{"formula": "Mo(110), with half a layer of O in threefold hollows (2×1)", "case": "surface Mo atom (bonded to 2 O, H and 10 Mo; 1.1 Å below the adsorbate-free surface's top heavy atom) beside reacted HF (split into F (on Mo) and H (on Mo)), coverage 0.89 per nm²", "xc": "r2SCAN ΔSCF on r2SCAN+rVV10 geometries", "remark": "its lab check passed, but had no case like this; other products may be lower", "E_B(Mo 3d5/2) (E_F = 0, calibrated to one experimental line) [eV]": 228.33, "Mo 3d5/2 CLS relative to the substrate component [eV]": 0.44, "initial-state contribution to the substrate-referenced molybdenum 3d5/2 binding-energy shift [eV]": 0.53, "final-state (screening) contribution to the Mo 3d5/2 binding energy shift from the substrate line [eV]": -0.09}